A C atom (in C8H20N2OTa; bonded to 2 H, N and C; C-N 1.47 Å, C-C 1.52 Å) of the adsorbed product of the step O-Ta(NtBu)(NEt2)2* + H2O → O-Ta(NtBu)(NEt2)(OH)* + HNEt2 (earlier: Ta(NtBu)(NEt2)3 binds at O-H and loses NEt2 as HNEt2) on amorphous Ta2O5 with 4.7 OH per nm² (coverage 0.79 per nm²) was studied in r2SCAN ΔSCF on r2SCAN+rVV10 geometries (remark: its lab check passed, but had no case like this; one small patch, and a learned potential made the glass; the surface is metastable, as it has a lower form; the product may have lower forms), where its core-level C 1s binding energy (from the vacuum level of the adsorbate-free surface, calibrated to one measured line) equals 290.78 eV.

Within r2SCAN molecular dynamics, one impact of a neutral 25 eV N atom on reconstructed, unterminated β-Si3N4(0001) slab (normal impact, 0.1 Å off the highest Si site, straight-line path 0.10 Å from an Si 0.6 Å beneath the top and 1.66 Å from an N at the top, slab temperature 0 K, depth zero at the host's top atom, positive beneath and negative above it) (remark: one trajectory, not a mean) is found to have a distance from the projectile to its nearest atom (at 26.6 fs) of 2.02 Å, a distance from the projectile to its nearest atom (at 36.4 fs) of 2.35 Å and a distance from the projectile to its nearest atom (at 45.6 fs) of 2.91 Å.

Within r2SCAN+rVV10, a surface O atom (bonded to H and Si; donating an H bond to N; 1.2 Å below the adsorbate-free surface's top heavy atom) beside reacted NH3 (split into CH5N (with CH3 from the slab, with no bond to the surface) and H (on O)) on α-cristobalite SiO2(101) slab carrying 4.9 OCH3 per nm² of surface (adsorbed at an areal density of 0.61/nm²) (remark: other products may be lower) is found to have a bond length O-H of 1.03 Å, a bond length O-Si of 1.60 Å and a hydrogen-bond length from H to its acceptor (donated to N) of 1.61 Å.

NO/C54-TiSi2(131) (Si/Ti-terminated, axis convention a < b < c) was studied in detailed balance with unit sticking on RPBE//rev-vdW-DF2 (remark: the same calculation in rev-vdW-DF2 missed its lab check on binding energies), where its log10 of the desorption rate constant in s⁻¹ (200 °C) equals -13.5, its log10 of the desorption rate constant in s⁻¹ (300 °C) equals -8.1 and its log10 of the desorption rate constant in s⁻¹ (400 °C) equals -4.4.

The Bi_W defect in WO3 in P2_1/c was studied in r2SCAN meta-GGA, where its distance from the Bi atom to its nearest neighbour, O (charge +3) equals 2.04 Å, its displacement of the Bi atom from the lattice site (charge +3) equals 0.43 Å, its distance from the Bi atom to its nearest neighbour, O (charge -1) equals 2.02 Å, its displacement of the Bi atom from the lattice site (charge -1) equals 0.05 Å, its distance from the Bi atom to its nearest neighbour, O (charge -3) equals 2.17 Å and its displacement of the Bi atom from the lattice site (charge -3) equals 0.07 Å.

Within PBEsol on r2SCAN geometries, Au on Ni's site in amorphous Ni55W45 (mean over sites) (remark: not checked against measurements; a learned potential made the glass) is found to have a substitution energy (against bulk Au and bulk Ni) of 1.11 eV.

an orthorhombic (Pca2_1) HfO2(111) ferroelectric capacitor with Ru(0001) electrodes at zero bias (6 cation planes thick, hcp Ru strained to fit the film, abrupt single-domain model, polarization counted from cubic fluorite, with 1/2 H added for each outermost cation at its top interface, polarized away from the top interface) was studied in TASK on r2SCAN+rVV10 geometries (remark: the same calculation in HSE06 missed its lab check), where its electron barrier (interface that the polarization points away from) equals 2.82 eV, its electron barrier (interface that the polarization points toward) equals 2.85 eV, its hole barrier (interface that the polarization points away from) equals 3.00 eV and its hole barrier (interface that the polarization points toward) equals 2.96 eV.

Within r2SCAN meta-GGA, an In atom (with a share of the trapped electrons; neighbours O at 2.20, 2.20, 2.26, 2.27 and 2.42 Å; nearest metal In at 2.84 Å; 3.72 Å from the defect) at interstitial H (charge -1; as a hydroxyl; nearest metals In at 2.5 Å, In at 2.6 Å, In at 2.7 Å, Ga at 2.8 Å and Ga at 3.1 Å) in amorphous InGaO_x (In/Ga = 2/1) (remark: such values missed their lab check, which had only other elements; a learned potential made the glass; metals trap two of the electrons, and in HSE06 such forms are almost never as stable as charge +1; includes a lasting rearrangement of the glass; the sign means little, as η is near 1) is found to have a quadrupole coupling C_Q of ¹¹⁵In of -209 MHz and a field-gradient asymmetry η of 0.94.

Within HSE06 on r2SCAN geometries, an O atom (bonded to 3 Ga; 2.94 Å from the defect) at an O vacancy holding two H (charge 0; as two H on metals; the missing O was bonded to 3 Ga; nearest metals Ga at 1.7 Å, Ga at 1.9 Å, Ga at 2.3 Å, Ga at 3.3 Å and Ga at 3.4 Å) in amorphous Ga-Zn oxide (Ga:Zn = 5:1) (remark: such values missed their lab check; a learned potential made the glass) is found to have a quadrupole coupling C_Q of ¹⁷O of 6.40 MHz.

Within ωB97M-V//ωB97X-D3(BJ), the gas-phase protolysis MoH(NH2)Cp2 + NH3 → Mo(NH2)2Cp2 + H2 (remark: this method missed its lab check on transition metals' reaction enthalpies) is found to have a reaction enthalpy at 298 K of 60.2 kJ/mol, a Gibbs energy of reaction at 100 °C and 1 bar of 75.8 kJ/mol, a Gibbs energy of reaction at 200 °C and 1 bar of 79.5 kJ/mol, a Gibbs energy of reaction at 300 °C and 1 bar of 82.8 kJ/mol and a Gibbs energy of reaction at 400 °C and 1 bar of 85.8 kJ/mol.

scission of surface-bound Al(CH3)2 into surface-bound Al(CH3) and CH3 on Co(0001) was studied in RPBE//rev-vdW-DF2 (remark: this method puts whole depositions too far uphill), where its reaction energy (each species adsorbed separately) equals -0.38 eV.

Within LC-ωPBE-D3(BJ)/SMD//B3LYP-D4, the aqueous cleavage of the Si-O bond of the silicon oxynitride cluster model Si(NH2)2(OH)-OSiH3 by HF with H3PO4 (explicit solvation by 3 extra waters, 1 molar etchant in preassociated form, associative channel, distinct from the lowest channel identified) (remark: this method missed its lab check) is found to have a Gibbs energy barrier at 25 °C (largest rise from the reactants or any minimum reached first) of 70.6 kJ/mol.

interstitial C near the interface of amorphous Al2O3 on amorphous InGaZn4O7 (0.1 Å into the amorphous Al2O3 from interface 2, bonded to 2 O + 1 Zn at charge +3, bonded to 1 Ga + 1 O + 1 Zn at charge 0) was studied in HISS (remark: one site in one model; one charge is only metastable; includes a wider rearrangement of the stack; the same calculation in HSE06 missed its lab check), where its transition level above valence band of amorphous InGaZn4O7 (+1/0) equals 3.45 eV.

The reaction H* + H* → H2(g) (recombinative desorption) at two bonded surface atoms (Al-H and As-H) on otherwise clean AlAs(110) (1.36 nm² cell) was studied in r2SCAN+rVV10 (remark: not checked against measurements), where its reaction energy (to the separated products) equals 0.23 eV, its reaction energy (to the adsorbed products, before desorption) equals 0.12 eV and its desorption energy of the gaseous product equals 0.11 eV.

the gas-phase ion-pair formation e⁻ + Al(NMe2)3 → Al(NMe2)2⁻ + NMe2⁺ (rearranged) + e⁻ was studied in PBE0-D3(BJ)//ωB97X-D3(BJ) (remark: not checked against measurements), where its thermochemical threshold energy at 0 K equals 8.54 eV.

Cleavage fracture on a (111) plane decorated with Fe_Ir substitutional defects in Ir in Fm-3m (3.91 Fe atoms/nm² (1 per 4 primitive surface cells), charge-neutral supercell, cleaved between atomic layers 2.22 Å apart) was studied in r2SCAN meta-GGA (remark: not checked against measurements), where its change in the rigid work of separation per Fe atom (from the pure crystal's) equals 0.16 eV, its peak traction (in rigid separation) equals 41.7 GPa and its relative change in the peak traction (from the pure crystal's) equals -1.7 %.

Within r2SCAN meta-GGA, a Zn atom (bonded to 4 O at 1.95 to 2.05 Å) (the 2nd highest in coupling of 3 such) in amorphous multicomponent oxide with In, Ga and Zn cations in a mole ratio of 1:1:4 (melt-quench model no. 5, without defects) (remark: such values missed their lab check; a learned potential made the glass; the sign means little, as η is near 1) is found to have a quadrupole coupling C_Q of ⁶⁷Zn of 14.2 MHz and a field-gradient asymmetry η of 0.92.

Within LC-ωPBE-D3(BJ)/SMD//B3LYP-D4, the aqueous InF2(H2O)-NHIn(OH)2(H2O) + HF reaction (In–N cleavage, InN cluster model) (with 3 extra explicit water molecules and 1 M etchant, route where the new group first attaches to the metal) (remark: this method missed its lab check; includes the metal's uptake of water; the metal may hold too few waters; forms with a further bridge, which can be much lower, were left out) is found to have a Gibbs energy of the reactant complex relative to the separated reactants (25 °C) of -61.0 kJ/mol, a Gibbs energy of the first transition state relative to the separated reactants (In-F forms, 25 °C) of -30.1 kJ/mol, a Gibbs energy of the intermediate relative to the separated reactants (with the bond whole and a new group other than water on the metal, 25 °C) of -75.0 kJ/mol, a Gibbs energy of the second transition state relative to the separated reactants (In-N breaks and 2 H transfers, 25 °C) of 3.1 kJ/mol and a Gibbs energy of the product complex relative to the separated reactants (25 °C) of -83.2 kJ/mol.

Within r2SCAN meta-GGA, β-Ga2O3 (C2/m) with Ta on 8.33% of the Ga sites (3.2×10²¹ cm⁻³) (periodic array of neutral dopants, site beside 6 O, at the undoped r2SCAN lattice, site symmetry m) (remark: not checked against measurements; dopant states pin the Fermi level, so the carrier count is an estimate) is found to have a change from spin-orbit coupling in the Fermi level's depth in the band (undoped host with as many electrons in rigid bands) of -0.001 eV.

the gas-phase abstraction SiH(N(CH3)2)3 + Cl → Si(N(CH3)2)3 + HCl was studied in ωB97M-V//ωB97X-D3(BJ), where its reaction enthalpy at 298 K equals -30.3 kJ/mol, its Gibbs energy of reaction at 100 °C and 1 bar equals -45.7 kJ/mol, its Gibbs energy of reaction at 200 °C and 1 bar equals -49.6 kJ/mol, its Gibbs energy of reaction at 300 °C and 1 bar equals -53.4 kJ/mol and its Gibbs energy of reaction at 400 °C and 1 bar equals -57.0 kJ/mol.

The F_N–Mn_Ga pair in wurtzite GaN (charge +2, spin 2, about Cs symmetry, nucleus: N with 1 Mn at 1.92 Å and 3 Ga at 1.97 to 1.98 Å, 1.92 Å from the atom with the most spin) was studied in r2SCAN on HSE06 geometries, where its quadrupole coupling eQVzz/h of ¹⁴N equals 0.86 MHz and its net spin on the atom (in its Voronoi cell) equals -0.037 electrons.

Within transition-state theory on rev-vdW-DF2//r2SCAN+rVV10, the reaction O-H* + Ge2H6 → O-GeH3* + GeH4 (first ligand exchange; GeH3 = germyl) on hydroxylated HfO2(-111) of the monoclinic phase, with 2.3 terminal and 2.3 bridging OH groups per nm² (1.31 nm² supercell) (remark: r2SCAN+rVV10 missed its lab check on barriers) is found to have a log10 of the rate of crossing the barrier in s⁻¹ (from the gas at 1 Torr, per free site, 100 °C) of -7.5, a log10 of the rate of crossing the barrier in s⁻¹ (from the gas at 1 Torr, per free site, 200 °C) of -5.8, a log10 of the rate of crossing the barrier in s⁻¹ (from the gas at 1 Torr, per free site, 300 °C) of -4.7, a log10 of the rate of crossing the barrier in s⁻¹ (from the gas at 1 Torr, per free site, 400 °C) of -3.9, a log10 of the rate constant of crossing the barrier in s⁻¹ (from the adsorbed state, 100 °C) of -3.1 and a log10 of the rate constant of crossing the barrier in s⁻¹ (from the adsorbed state, 200 °C) of 0.1.

The Os_Si defect in 4H-SiC (4H polytype, charge +2, spin 1, on the quasi-cubic site of Si, about C3v symmetry, nucleus: Os with 4 C at 1.94 Å, part of the defect and with the most spin) was studied in PBEsol on HSE06 geometries (remark: transition-metal guests' couplings missed their lab check; much of the isotropic part may be the PAW potential's error; the PAW potential made test molecules' isotropic parts too large; the orbital term is left out, and may be large; the isotropic part lacks core polarization), where its isotropic ¹⁸⁹Os hyperfine coupling a equals -105 MHz.

The Cl_i defect in Al6Re in Cmcm was studied in RPBE (remark: not checked against measurements; a lower pair with a displaced host atom isn't counted; a host atom left its site as it relaxed), where its formation energy relative to that of Cl's most stable site (extreme Al-rich limit, where a native defect costs no energy) equals 0.80 eV, its formation energy relative to that of Cl's most stable site (extreme Re-rich limit, where a native defect costs no energy) equals 0.00 eV and its formation energy relative to that of Cl's most stable site (chemical potentials midway between their two extremes) equals 0.00 eV.

the transition state of the gas-phase protolysis W(OH)2Cl3 + H2O → W(OH)3Cl2 + HCl (doublet path) was studied in ωB97X-D3(BJ), where its magnitude of the imaginary frequency equals 386 cm-1, its total Hirshfeld charge on the first reactant's atoms equals -0.02 e and its net spin population on the first reactant's atoms equals 0.99.

An In atom (bonded to 5 O; 3.44 Å from the defect) at an O vacancy with one H 3.7 Å away (charge -1; as H on metal; the missing O was bonded to 4 In; the metals nearest to the vacant site are Ga at 1.7 Å, In at 1.7 Å, In at 1.8 Å, In at 3.2 Å and Zn at 3.6 Å) in amorphous multicomponent oxide with In, Ga and Zn cations in a mole ratio of 4:1:1 was studied in HSE06 on r2SCAN geometries (remark: such values missed their lab check, which had only other elements; a learned potential made the glass; it may ionize in a larger cell; metals trap two of the electrons, and in HSE06 such forms are almost never as stable as charge +1), where its quadrupole coupling C_Q of ¹¹⁵In equals 176 MHz.

Within LAK, the C_N substitution in the TiN(001)/amorphous HfO2/TiN(001) sandwich (electrode termination layer at interface 1, number of Ti neighbours = 5, sheet density 8.6×10¹³/cm²) (remark: one site in one model; only its sign was checked against measurements) is found to have a shift of the electron barrier (positive if the effective work function rises) of 0.04 eV.

An In atom (bonded to 6 O; 3.72 Å from the defect) at interstitial H (charge -1; as H on metal; nearest metals In at 1.9 Å, In at 2.0 Å, Zn at 2.9 Å, In at 3.1 Å and In at 3.1 Å) in amorphous InZnO_x (In/Zn = 2/1) was studied in HSE06 on r2SCAN geometries (remark: such values missed their lab check, which had only other elements; a learned potential made the glass; usually not the lowest form at this charge; the sign means little, as η is near 1), where its quadrupole coupling C_Q of ¹¹⁵In equals 209 MHz.

Within HSE06 ΔSCF on r2SCAN geometries, the Au_Si–Te_Si pair in diamond cubic Si in Fd-3m (charge -1, atom: Au with 3 Si at 2.34 Å and 1 Te at 2.71 Å, part of the defect) (remark: such values missed their lab check, which had only other elements; the reference defect: the ground state's spin is unsure; one k-point can split like atoms by about 0.3 eV; the frozen core may make Au's shifts too large) is found to have a core-level Au 4f binding-energy shift (relative to Au on Si's site at charge -1) of -0.92 eV.

Within r2SCAN+rVV10//rev-vdW-DF2, scission of surface-bound CHCHCCHCHCHCC into surface-bound CHCCHCHCHCC and CH on Rh(100) (remark: the same calculation in rev-vdW-DF2 missed its lab check) is found to have an activation barrier from the adsorbed reactant of 1.20 eV.

polar orthorhombic (Pca21) Hf0.5Zr0.5O2 with Zn on 3.12% of the cation sites and compensating vacancies on 1.56% of the O sites (clamped to the polar phase's (001) plane at -2% biaxial strain, in its own lowest orientation, one quasi-random Zr16Hf15ZnO63 cell) was studied in r2SCAN meta-GGA (remark: not checked against measurements), where its energy relative to the polar Pca21 film equals -23.2 meV per formula unit.

gaseous NS (name: nitrogen monosulfide) was studied in G0W0@ωB97X-D3(BJ)//ωB97X-D3(BJ) (remark: not checked against measurements), where its binding energy of occupied level 7 (counted from the highest, with levels of like energy grouped) equals 19.0 eV, its binding energy of occupied level 8 (counted from the highest, with levels of like energy grouped) equals 20.0 eV, its binding energy of occupied level 9 (counted from the highest, with levels of like energy grouped) equals 28.5 eV and its binding energy of occupied level 10 (counted from the highest, with levels of like energy grouped) equals 29.1 eV.